Formula  Method  Remark  Result
rhombohedral CuGaO<sub>2</sub>(01-12)/tetragonal Ba<sub>3</sub>TiS<sub>5</sub>(001)  r²SCAN+rVV10 with HSE06 band edges  -  band offset VBM(film) − VBM(substrate) -0.497 eV; band offset CBM(film) − CBM(substrate) -0.260 eV
cubic ScF<sub>3</sub>(110)/tetragonal CuInSe<sub>2</sub>(110)  r²SCAN+rVV10 with HSE06 band edges  -  band offset VBM(film) − VBM(substrate) -5.87 eV; band offset CBM(film) − CBM(substrate) 2.18 eV
rock-salt HoAs(100) contact on orthorhombic Na<sub>2</sub>PtO<sub>2</sub>(001)  r²SCAN+rVV10 with HSE06 band edges  this method failed a lab check: a barrier's change between two metals on one substrate; 4f levels left out  φ<sub>Bn</sub> 1.58 eV; φ<sub>Bp</sub> 1.60 eV
film of 1:2 ordered perovskite Ba<sub>3</sub>MgNb<sub>2</sub>O<sub>9</sub>(10-12) on tetragonal CuInS<sub>2</sub>(101)  r²SCAN+rVV10  -  work of separation per unit area 1.11 J/m2; shortest nearest-neighbor distance across the interface 2.11 Å; potential step due to the interface dipole -1.24 eV
film of tetragonal Hf<sub>3</sub>Ge<sub>2</sub>(100) on cubic Cu<sub>3</sub>Au(110)  r²SCAN+rVV10  -  work of separation per unit area 3.28 J/m2; shortest nearest-neighbor distance across the interface 2.55 Å; contact potential -1.37 eV
zircon-type HfSiO<sub>4</sub>(110)/cubic BaSe(100)  r²SCAN+rVV10 with HSE06 band edges  -  band offset VBM(film) − VBM(substrate) -3.09 eV; band offset CBM(film) − CBM(substrate) 1.53 eV
P4/nmm SrTiN2(001) on F-43m CdS(100)  r²SCAN+rVV10 with HSE06 band edges  -  band offset VBM(film) − VBM(substrate) 1.35 eV; band offset CBM(film) − CBM(substrate) 1.16 eV
tetragonal AgAlS<sub>2</sub>(103)/tetragonal Cu<sub>2</sub>CdSnS<sub>4</sub>(103)  r²SCAN+rVV10 with HSE06 band edges  -  band offset VBM(film) − VBM(substrate) -1.03 eV; band offset CBM(film) − CBM(substrate) 1.10 eV